{"formula": "B-doped silica glass with B/Si = 4/15 (simulated as Si30B8O72)", "case": "one Ar atom, at one cell's lowest site, centred 3.22 Å from the nearest atom of the undisturbed glass, closest contact Ar to O 3.27 Å, at rest", "xc": "r²SCAN+rVV10", "remark": "the glass is a bond-switching model", "Bader charge on Ar [e]": 0.00, "max. atomic displ. (host atoms) [Å]": 0.07, "strain energy of the glass network [eV]": 0.00}
{"formula": "bond-switch-generated a-SiO2 of normal density", "case": "one Ar atom, at one cell's lowest site, centred 3.22 Å from the nearest atom of the undisturbed glass, closest contact Ar to O 3.24 Å, at rest", "xc": "r²SCAN+rVV10", "remark": "the glass is a bond-switching model", "Bader charge on Ar [e]": 0.00, "max. atomic displ. (host atoms) [Å]": 0.02, "strain energy of the glass network [eV]": 0.00}
{"formula": "Si28B24N54C8H10 model of amorphous SiBCN with 8 at.% hydrogen", "case": "one Ar atom, at one cell's lowest site, centred 2.57 Å from the nearest atom of the undisturbed glass, closest contact Ar to H 2.59 Å, at rest", "xc": "r²SCAN+rVV10", "remark": "the glass is a bond-switching model", "Bader charge on Ar [e]": -0.02, "max. atomic displ. (host atoms) [Å]": 0.06, "strain energy of the glass network [eV]": 0.01}
{"formula": "a-HfO2", "case": "one Ar atom, at one cell's lowest site, centred 2.24 Å from the nearest atom of the undisturbed glass, closest contact Ar to O 2.58 Å, at rest", "xc": "r²SCAN+rVV10", "remark": "a learned potential made the glass", "Bader charge on Ar [e]": -0.04, "max. atomic displ. (host atoms) [Å]": 0.37, "strain energy of the glass network [eV]": 0.44}
{"formula": "Rh", "sg": "Fm-3m", "case": "Ar trapped at a vacancy, Ar next to 12 Rh", "xc": "r2SCAN meta-GGA", "Bader charge on Ar [e]": -0.11, "V_Bader(Ar) [Å^3]": 13.4}
{"formula": "amorphous Si44N62H26 (a model of SiN:H at 20 at.% H concentration)", "case": "one Ar atom, at one cell's lowest site, centred 3.26 Å from the nearest atom of the undisturbed glass, closest contact Ar to H 3.26 Å, at rest", "xc": "r²SCAN+rVV10", "remark": "the glass is a bond-switching model", "Bader charge on Ar [e]": -0.01, "max. atomic displ. (host atoms) [Å]": 0.01, "strain energy of the glass network [eV]": 0.00}
{"formula": "organosilicate glass (SiCOH) with CH3/Si = 2/3 (Si27C18O45H54 model)", "case": "one Ar atom, at one cell's bottleneck, centred 1.77 Å from the nearest atom of the undisturbed glass, closest contact Ar to H 2.46 Å, at the transition state", "xc": "r²SCAN+rVV10", "remark": "the glass is a bond-switching model; what the saddle joins is unconfirmed; the top is approximate, as no saddle converged", "Bader charge on Ar [e]": 0.00, "max. atomic displ. (host atoms) [Å]": 1.36, "strain energy of the glass network [eV]": 0.22}
{"formula": "a-ZrO2", "case": "one Ar atom, at one cell's bottleneck, in a ring of 5 Zr and 5 O atoms, centred 1.75 Å from the nearest atom of the undisturbed glass, closest contact Ar to O 2.45 Å, at the transition state", "xc": "r²SCAN+rVV10", "remark": "a learned potential made the glass; bonds of the glass change; a lower path may be missing", "Bader charge on Ar [e]": -0.05, "max. atomic displ. (host atoms) [Å]": 1.67, "strain energy of the glass network [eV]": 2.55}
{"formula": "amorphous sp²-bonded BN", "case": "one Ar atom, at one cell's bottleneck, in a ring of 8 B and 8 N atoms, centred 1.28 Å from the nearest atom of the undisturbed glass, closest contact Ar to B 2.43 Å, at the transition state", "xc": "r²SCAN+rVV10", "remark": "the glass is a bond-switching model; bonds of the glass change", "Bader charge on Ar [e]": -0.02, "max. atomic displ. (host atoms) [Å]": 1.82, "strain energy of the glass network [eV]": 2.16, "strain energy not recovered on removing the gas [eV]": 1.22}
{"formula": "AlNi", "sg": "Pm-3m", "case": "Ar trapped at a vacancy of Al, Ar next to 8 Ni and 6 Al", "xc": "r2SCAN meta-GGA", "Bader charge on Ar [e]": -0.22, "V_Bader(Ar) [Å^3]": 14.3}
{"formula": "B- and P-doped silica glass with B:P:Si = 3:2:14 (simulated as Si28B6P4O75)", "case": "one Ar atom, at one cell's bottleneck, in a ring of 5 Si, 1 B, 1 P and 7 O atoms, centred 2.24 Å from the nearest atom of the undisturbed glass, closest contact Ar to B 2.65 Å, at the transition state", "xc": "r²SCAN+rVV10", "remark": "the glass is a bond-switching model", "Bader charge on Ar [e]": 0.00, "max. atomic displ. (host atoms) [Å]": 0.55, "strain energy of the glass network [eV]": 0.42}
{"formula": "a-Al2SiO5", "case": "one Ar atom, at one cell's lowest site, centred 2.46 Å from the nearest atom of the undisturbed glass, closest contact Ar to O 2.73 Å, at rest", "xc": "r²SCAN+rVV10", "remark": "a learned potential made the glass", "Bader charge on Ar [e]": -0.02, "max. atomic displ. (host atoms) [Å]": 0.31, "strain energy of the glass network [eV]": 0.17}
{"formula": "hydrogenated a-SiCN containing 39 atom % H (Si36N22C28H54 supercell)", "case": "one Ar atom, at one cell's lowest site, centred 2.23 Å from the nearest atom of the undisturbed glass, closest contact Ar to H 2.72 Å, at rest", "xc": "r²SCAN+rVV10", "remark": "the glass is a bond-switching model", "Bader charge on Ar [e]": -0.01, "max. atomic displ. (host atoms) [Å]": 1.82, "strain energy of the glass network [eV]": 0.04}
{"formula": "CuAl2", "sg": "I4/mcm", "case": "interstitial Ar, most stable site, Ar next to 8 Al and 4 Cu, host Al displaced off the lattice sites", "xc": "r2SCAN meta-GGA", "Bader charge on Ar [e]": -0.34, "V_Bader(Ar) [Å^3]": 18.1}
{"formula": "RuAl", "sg": "Pm-3m", "case": "Ar trapped at a vacancy of Al, Ar next to 7 Al and 7 Ru, one Ru atom moved from its own site to a site of Al", "xc": "r2SCAN meta-GGA", "Bader charge on Ar [e]": -0.29, "V_Bader(Ar) [Å^3]": 15.1}
{"formula": "organosilicate glass (SiCOH) with CH2 as a quarter of its bridges (modelled as Si32C16O48H32)", "case": "one Ar atom, at one cell's lowest site, centred 3.32 Å from the nearest atom of the undisturbed glass, closest contact Ar to H 3.33 Å, at rest", "xc": "r²SCAN+rVV10", "remark": "the glass is a bond-switching model", "Bader charge on Ar [e]": 0.00, "max. atomic displ. (host atoms) [Å]": 0.03, "strain energy of the glass network [eV]": 0.00}
{"formula": "amorphous Si3N4", "case": "one Ar atom, at one cell's lowest site, centred 2.28 Å from the nearest atom of the undisturbed glass, closest contact Ar to N 2.54 Å, at rest", "xc": "r²SCAN+rVV10", "remark": "a learned potential made the glass", "Bader charge on Ar [e]": -0.06, "max. atomic displ. (host atoms) [Å]": 0.28, "strain energy of the glass network [eV]": 0.42}
{"formula": "amorphous H12Si108 (a-Si:H, 10 at.% H)", "case": "one Ar atom, at one cell's bottleneck, in a ring of 11 Si atoms, centred 1.8 Å from the nearest atom of the undisturbed glass, closest contact Ar to H 2.40 Å, at the transition state", "xc": "r²SCAN+rVV10", "remark": "a learned potential made the glass; bonds of the glass change", "Bader charge on Ar [e]": -0.10, "max. atomic displ. (host atoms) [Å]": 2.06, "strain energy of the glass network [eV]": 2.41}
{"formula": "SiOₓ glass (x = 1.75, simulated as Si40O70)", "case": "one Ar atom, at one cell's bottleneck, in a ring of 8 Si and 7 O atoms, centred 2.54 Å from the nearest atom of the undisturbed glass, closest contact Ar to O 2.77 Å, at the transition state", "xc": "r²SCAN+rVV10", "remark": "the glass is a bond-switching model", "Bader charge on Ar [e]": 0.00, "max. atomic displ. (host atoms) [Å]": 0.29, "strain energy of the glass network [eV]": 0.19}
{"formula": "phosphosilicate glass (PSG) with P:Si = 1:8 (Si32P4O74 model)", "case": "one Ar atom, at one cell's bottleneck, in a ring of 9 Si, 1 P and 10 O atoms, centred 2.23 Å from the nearest atom of the undisturbed glass, closest contact Ar to O 2.70 Å, at the transition state", "xc": "r²SCAN+rVV10", "remark": "the glass is a bond-switching model", "Bader charge on Ar [e]": 0.00, "max. atomic displ. (host atoms) [Å]": 0.67, "strain energy of the glass network [eV]": 0.57}
{"formula": "a-Al3O3N", "case": "one Ar atom, at one cell's lowest site, centred 2.48 Å from the nearest atom of the undisturbed glass, closest contact Ar to O 2.71 Å, at rest", "xc": "r²SCAN+rVV10", "remark": "a learned potential made the glass", "Bader charge on Ar [e]": -0.04, "max. atomic displ. (host atoms) [Å]": 0.26, "strain energy of the glass network [eV]": 0.26}
{"formula": "a-Nb2O5", "case": "one Ar atom, at one cell's bottleneck, in a ring of 6 Nb and 6 O atoms, centred 1.82 Å from the nearest atom of the undisturbed glass, closest contact Ar to O 2.63 Å, at the transition state", "xc": "r²SCAN+rVV10", "remark": "a learned potential made the glass; bonds of the glass change; the top is approximate, as no saddle converged", "Bader charge on Ar [e]": -0.01, "max. atomic displ. (host atoms) [Å]": 0.81, "strain energy of the glass network [eV]": 0.91}
{"formula": "fluorosilicate glass (SiOF) with 7% F (modelled as Si36F8O68)", "case": "one Ar atom, at one cell's lowest site, centred 3 Å from the nearest atom of the undisturbed glass, closest contact Ar to F 3.08 Å, at rest", "xc": "r²SCAN+rVV10", "remark": "the glass is a bond-switching model", "Bader charge on Ar [e]": 0.00, "max. atomic displ. (host atoms) [Å]": 0.08, "strain energy of the glass network [eV]": 0.01}
{"formula": "a-SiC:H with 42 at.% H (modeled as Si40C44H60)", "case": "one Ar atom, at one cell's lowest site, centred 2.3 Å from the nearest atom of the undisturbed glass, closest contact Ar to H 2.39 Å, at rest", "xc": "r²SCAN+rVV10", "remark": "the glass is a bond-switching model", "Bader charge on Ar [e]": -0.02, "max. atomic displ. (host atoms) [Å]": 0.24, "strain energy of the glass network [eV]": 0.05}
{"formula": "amorphous SiOCN with 11% H (modelled as Si40O40N18C10H14)", "case": "one Ar atom, at one cell's lowest site, centred 2.91 Å from the nearest atom of the undisturbed glass, closest contact Ar to H 2.90 Å, at rest", "xc": "r²SCAN+rVV10", "remark": "the glass is a bond-switching model", "Bader charge on Ar [e]": -0.01, "max. atomic displ. (host atoms) [Å]": 0.03, "strain energy of the glass network [eV]": 0.00}
{"formula": "a-GeS2", "case": "one Ar atom, at one cell's bottleneck, centred 2.53 Å from the nearest atom of the undisturbed glass, closest contact Ar to S 3.02 Å, at the transition state", "xc": "r²SCAN+rVV10", "remark": "a learned potential made the glass; the top is approximate, as no saddle converged", "Bader charge on Ar [e]": -0.03, "max. atomic displ. (host atoms) [Å]": 1.37, "strain energy of the glass network [eV]": 0.37}
{"formula": "Cu", "sg": "Fm-3m", "case": "Ar_i migration, at rest Ar takes a site of Cu and pushes that atom out, at the highest saddle for diffusion in three dimensions, Ar next to 7 Cu", "xc": "r2SCAN meta-GGA", "Bader charge on Ar [e]": -0.18, "V_Bader(Ar) [Å^3]": 13.2}